Simulation summary

[HSE06 hybrid DFT] arsenic vacancy with O added, close to the interface between Al2O3 and Ga-terminated GaAs(001), 1.7 Å into the GaAs from interface 1, the upper cation-terminated (001) face of GaAs against Al2O3 (remark: one site in one model; a metastable level; this method missed its lab check): ε(+1/0) − E_VBM, GaAs = 1.01 eV, ε(0/-1) − E_VBM, GaAs = 0.99 eV